layer of atomic H on the Mo(110) surface, 14.3 H/nm² by rev-vdW-DF2 (remark: this method missed its lab check on pure metals) → mean adsorption energy per H atom (H taken from gaseous ½ H2, negative if exothermic) -0.70 eV
layer of atomic H on the Ru(0001) surface, 10.5 H/nm² by r2SCAN+rVV10 on rescaled rev-vdW-DF2 geometries (remark: the same calculation in rev-vdW-DF2 missed its lab check on pure metals; metastable, as a structure with another adatom moved lies lower) → mean adsorption energy per H atom (H taken from gaseous ½ H2, negative if exothermic) -0.63 eV